| formula | symmetry | case | theory | remark | result | experiment |
|---|---|---|---|---|---|---|
| NaSbS2 | C2/m | - | r²SCAN+rVV10 | - | net magnetic moment μ 0.0 μB/atom | - |
| YPb2SbO6 | C2/c | - | r²SCAN | - | aa component of the lattice thermal conductivity tensor at 300 K (BTE with r2SCAN force constants) 1.41 W m-1 K-1; lattice contribution to the thermal conductivity along b at 300 K (Boltzmann transport, r2SCAN meta-GGA) 1.26 W m-1 K-1; lattice thermal conductivity along the c axis at 300 K (BTE, r2SCAN) 1.53 W m-1 K-1; phonon MFP at 50% of cumulative κL at 300 K from the Boltzmann transport equation with r2SCAN 10.5 nm; direction-averaged phonon thermal conductivity of the isotopically pure crystal at 300 K from the Boltzmann transport equation with r2SCAN 1.41 W m-1 K-1; four-phonon scattering fraction for heat-carrying modes at 300 K from the Boltzmann transport equation with r2SCAN 14.3 % | - |
| BeGeAsP | Cc | - | HSE06 | - | computed band-gap energy 1.4 eV | - |
| LiTiIrAl | F-43m | (331) surface | r²SCAN | - | surface energy 1.9 J/m^2 | - |
| orthorhombic lanthanum lutetium oxide | - | - | HSEsol | - | computed direct gap Eg^dir 6.38 eV; crystal density 8.40 g cm⁻³; energy above the convex hull of competing phases -3 meV atom⁻¹ | optical gap = 5.6 eV (perovskite) |
| CoThC2 | Amm2 | - | r²SCAN | - | median-to-maximum ratio of the plasma frequencies along the three principal axes 0.87; planar-surface αs 55 %; visible light transmittance of a film 200 nm thick 0.00 %; plasmonic FOM (−Re ε/Im ε) at 555 nm 0.00; reflectivity at 555 nm 45 %; reflectance difference between polarizations at 555 nm 11 points | - |
| GaTmO3 | Pnma | - | DD-RSH-CAM | 4f levels left out | computed band-gap energy 7.1 eV | - |
| BaNb2O3(AsO4)2 | R-3c | temperature: 100 | r²SCAN | - | lattice thermal conductivity along the c axis at 100 K (BTE, r2SCAN) 2.01 W m-1 K-1 | - |
| Ba2N | R-3m | - | phonons alone in r²SCAN, at 300 K | - | electron mean free path λ at 300 K (r2SCAN, with any SOC correction) 7.1 nm; r2SCAN electron-phonon resistivity at 300 K, SOC-corrected where applicable 71.39 μΩ cm | - |
| LiI (lithium iodide) | P6_3mc | (21-30) facet | r²SCAN+rVV10 | - | surface energy 0.2 J/m^2 | - |
| MoCr3O6 | R3 | - | r²SCAN+U | - | mean atomic volume 10 Å³ per atom | - |
| Ho3GaS6 | Cmc21 | (110) surface | r²SCAN+rVV10 | - | surface energy 0.8 J/m^2 | - |
| Bi3Ba | Pm-3m | (211) facet | r²SCAN+rVV10 | - | surface energy 0.5 J/m^2 | - |
| NaZn2AlS4 | I-42m | - | HSE06 | - | 300 K lattice thermal conductivity (LTC) along a from the Peierls–Boltzmann equation using HSE06 6.75 W m-1 K-1; lattice contribution to the thermal conductivity along b at 300 K (Boltzmann transport, HSE06 hybrid functional) 6.75 W m-1 K-1; BTE-predicted c-direction phonon thermal conductivity κph at 300 K in HSE06 6.01 W m-1 K-1; cutoff MFP giving half of the total lattice thermal conductivity at 300 K by the BTE with the HSE06 hybrid functional 85.2 nm; average isotopically pure lattice thermal conductivity at 300 K (BTE, HSE06) 6.60 W m-1 K-1; 4ph share of the total scattering rate of heat-carrying phonons at 300 K (HSE06 phonon BTE) 11.1 % | - |
| orthorhombic CaGe2O5 | - | - | r²SCANh | - | formation energy per atom -2.3 eV atom⁻¹ | - |
| ZnLa4Te3 | Cmmm | - | r²SCAN | - | formation energy per atom -1.4 eV atom⁻¹ | - |
| cyclododecasulfur (sulphur) | - | - | HSE06+D3 | - | net magnetic moment μ 0.0 μB/atom | - |
| BiSnIn | I4_1md | - | GGA-PBEsol | - | crystal density 6.58 g cm⁻³; energy above the convex hull of competing phases 106 meV atom⁻¹; D(EF) 0.19 per eV per atom | - |
| ZnV3O7 | Pnma | - | r²SCAN | - | net magnetic moment μ 0.3 μB/atom | - |
| Ir2USi2 | I4/mmm | (103) facet | r²SCAN | - | surface energy 1.8 J/m^2 | - |
| PbTi2O6 | C2/m | - | harmonic phonons in HSE06 (as a correction to r²SCAN's) | - | HSE06 rms displacement of Ti along one axis at 298 K 0.066 angstrom; average vibrational frequency of Ti (HSE06) 323 cm-1 | - |
| Ga9Co3Gd2 | Cmcm | (100) facet | r²SCAN | - | work function φ 3.9 eV | - |
| Mn2VB4 | Immm | - | r²SCAN+DMFT at 600 K with a fixed double counting | - | resistivity change with the assumed scattering rate scaled by 0.1 18 %; S²σ (paramagnetic, DMFT, T = 600 K) 0.1 μW/(cm K²); electronic thermal conductivity κe in the paramagnetic state at 600 K from DMFT 15.8 W m-1 K-1 | - |
| B2 CoGa | Pm-3m | - | OFR2 | - | net magnetic moment μ 0.0 μB/atom | - |